{"compound": "the reaction SiBr2N(CH3)2* → SiBrN(CH3)2* + Br* on Sc/Si-terminated ScSi(010) (axes c < a < b)", "method": "rev-vdW-DF2", "remark": "a reactant or product has no intact minimum; further bonds break past the saddle", "d(Si–Br) at the transition state for the bond being cleaved [angstrom]": 2.86, "ν_imag of the transition state (magnitude, slab frozen) [1/cm]": 76, "net adsorbate charge at the transition state from Bader analysis [e]": -1.02, "ZPE(TS) − ZPE(reactant state) [eV]": -0.02}